cubic TiCrIrAl (F-43m, No. 216) | r²SCAN | Drude plasma energy ħΩ_p: 1.40 eV | rms Fermi velocity ⟨v_F²⟩^(1/2): 1.21 ×10⁵ m/s | figure of merit ρ0λ: 32.8 ×10⁻¹⁶ Ω m² | charge-current spin polarization Pj: -100 %
La2Pt3AuAs4 (P-4m2) | r²SCAN | Drude plasma energy ħΩ_p: 3.52 eV | rms Fermi velocity ⟨v_F²⟩^(1/2): 5.59 ×10⁵ m/s | figure of merit ρ0λ: 23.8 ×10⁻¹⁶ Ω m² | ωp,min: 2.25 eV | max. plasma freq.: 4.00 eV | ρλ product along the best axis: 18.8 ×10⁻¹⁶ Ω m²
monoclinic Sr8CuAg2 (Cm, No. 8) | r²SCAN | Drude plasma energy ħΩ_p: 1.91 eV | rms Fermi velocity ⟨v_F²⟩^(1/2): 2.85 ×10⁵ m/s | figure of merit ρ0λ: 43.0 ×10⁻¹⁶ Ω m² | ωp,min: 1.59 eV | max. plasma freq.: 2.13 eV | ρλ product along the best axis: 36.0 ×10⁻¹⁶ Ω m²
Hf2Mn2Ga (P4/mbm) | r²SCAN | Drude plasma energy ħΩ_p: 3.95 eV | rms Fermi velocity ⟨v_F²⟩^(1/2): 4.10 ×10⁵ m/s | figure of merit ρ0λ: 14.1 ×10⁻¹⁶ Ω m² | ωp,min: 3.25 eV | max. plasma freq.: 5.07 eV | ρλ product along the best axis: 9.05 ×10⁻¹⁶ Ω m²